With optB88-vdW, we obtain for rhombohedral Pt2Ga3Sn (space group R3m) a volume per atom of 20.1 A^3/atom.

Calculations on monoclinic ordered Hf0.5Zr0.25Ti0.25Si (space group Pm) (+3% (001) biaxial strain) with DFT (r2SCAN) yield a volume per atom of 17.2 A^3/atom.

Calculations on monoclinic Ga2AlAs3 (space group Cm) with SevenNet-0 (machine-learned potential) yield a volume per atom of 23.7 A^3/atom.

With DFT (PBE), we obtain for rhombohedral PtGeSeTe (space group R3m) an enthalpy of formation of -0.07 eV atom⁻¹.